First-principles data

compound  space group  theory  result
Cd5TeSe4  P3m1  r2SCAN+rVV10  4d-projected electron count per Cd site in the occupied bands 10; occupied Cd 4d band centre relative to the VBM -8.52 eV; 5s-projected electron count per Te site in the occupied bands 1.9; occupied Te 5s band centre relative to the VBM -10.94 eV; 5p-projected electron count per Te site in the occupied bands 5.1; occupied Te 5p band centre relative to the VBM -2.13 eV
Ga3PtRh2Sc3  P-62m  DFT-r2SCAN  3d-projected electron count per Sc site in the occupied bands 1.8; Sc 3d-band center vs. EF (occupied states) -2.30 eV; 4d-projected electron count per Rh site in the occupied bands 8.4; Rh 4d-band center vs. EF (occupied states) -2.66 eV; 5d-projected electron count per Pt site in the occupied bands 8.9; Pt 5d-band center vs. EF (occupied states) -3.98 eV
Ni7(TeO3)6Cl2  R-3  r2SCAN+U  3d-projected electron count per Ni site in the occupied bands 8.2; occupied Ni 3d band centre relative to the VBM -2.75 eV; 5s-projected electron count per Te site in the occupied bands 1.3; occupied Te 5s band centre relative to the VBM -8.35 eV; 5p-projected electron count per Te site in the occupied bands 1.9; occupied Te 5p band centre relative to the VBM -4.26 eV
LaAgZn  C2/m  DFT-r2SCAN  5d-projected electron count per La site in the occupied bands 2.6; La 5d-band center vs. EF (occupied states) -1.90 eV; 4f-projected electron count per La site in the occupied bands 0.2; La 4f-band center vs. EF (occupied states) -1.39 eV; 4d-projected electron count per Ag site in the occupied bands 9.7; Ag 4d-band center vs. EF (occupied states) -5.15 eV
Sc6Ga2Sn  Immm  DFT-r2SCAN  5s-projected electron count per Sn site in the occupied bands 1.4; Sn 5s-band center vs. EF (occupied states) -7.88 eV; 5p-projected electron count per Sn site in the occupied bands 3.4; Sn 5p-band center vs. EF (occupied states) -2.62 eV
HfRb3S8Sc3  R-3m  r2SCAN+rVV10  4p-projected electron count per Rb site in the occupied bands 6.0; occupied Rb 4p band centre relative to the VBM -10.57 eV; 3d-projected electron count per Sc site in the occupied bands 1.6; 5d-projected electron count per Hf site in the occupied bands 2.6; 3p-projected electron count per S site in the occupied bands 4.9; occupied S 3p band centre relative to the VBM -1.98 eV
KSb2O4(PO4)  C2/c  DFT-r2SCAN  3p-projected electron count per K site in the occupied bands 6.0; occupied K 3p band centre relative to the VBM -10.88 eV; 5s-projected electron count per Sb site in the occupied bands 0.7; occupied Sb 5s band centre relative to the VBM -8.22 eV; 5p-projected electron count per Sb site in the occupied bands 1.1; occupied Sb 5p band centre relative to the VBM -4.90 eV
Cu2Hf3Sc  P4mm  DFT-r2SCAN  3d-projected electron count per Sc site in the occupied bands 1.9; Sc 3d-band center vs. EF (occupied states) -1.10 eV; 5d-projected electron count per Hf site in the occupied bands 3.2; Hf 5d-band center vs. EF (occupied states) -1.64 eV; 3d-projected electron count per Cu site in the occupied bands 9.7; Cu 3d-band center vs. EF (occupied states) -3.34 eV
ordered BaGe1.5Si0.5  Fmmm  DFT-r2SCAN  5p-projected electron count per Ba site in the occupied bands 6.0; Ba 5p-band center vs. EF (occupied states) -13.65 eV; 4s-projected electron count per Ge site in the occupied bands 1.6; Ge 4s-band center vs. EF (occupied states) -8.29 eV; 4p-projected electron count per Ge site in the occupied bands 3.2; Ge 4p-band center vs. EF (occupied states) -2.71 eV
Be2Li2S3  C2/c  DFT-r2SCAN  3p-projected electron count per S site in the occupied bands 4.8; occupied S 3p band centre relative to the VBM -2.32 eV
BCCe  P212121  DFT-r2SCAN  5d-projected electron count per Ce site in the occupied bands 2.0; Ce 5d-band center vs. EF (occupied states) -3.09 eV; 4f-projected electron count per Ce site in the occupied bands 1.1; Ce 4f-band center vs. EF (occupied states) -0.56 eV; 2p-projected electron count per B site in the occupied bands 2.3; 2p-projected electron count per C site in the occupied bands 3.2
InPd12Zn3  P4/mmm  DFT-r2SCAN  5p-projected electron count per In site in the occupied bands 2.0; In 5p-band center vs. EF (occupied states) -3.63 eV
O12S3V2  C2/c  r2SCAN+U  3d-projected electron count per V site in the occupied bands 3.1; occupied V 3d band centre relative to the VBM -2.32 eV; 3p-projected electron count per S site in the occupied bands 1.2; occupied S 3p band centre relative to the VBM -7.50 eV; 2p-projected electron count per O site in the occupied bands 4.9; occupied O 2p band centre relative to the VBM -4.31 eV
C16H14CuN8  P21/c  r2SCAN+rVV10  1s-projected electron count per H site in the occupied bands 0.7; occupied H 1s band centre relative to the VBM -5.83 eV
ScZn2Ge  P4/mmm  DFT-r2SCAN  4p-projected electron count per Ge site in the occupied bands 3.5; Ge 4p-band center vs. EF (occupied states) -3.32 eV
AlF6KZn  Pnma  DFT-r2SCAN  3p-projected electron count per K site in the occupied bands 6.0; occupied K 3p band centre relative to the VBM -10.43 eV; 3d-projected electron count per Zn site in the occupied bands 10; occupied Zn 3d band centre relative to the VBM -2.83 eV; 3p-projected electron count per Al site in the occupied bands 0.5; occupied Al 3p band centre relative to the VBM -4.39 eV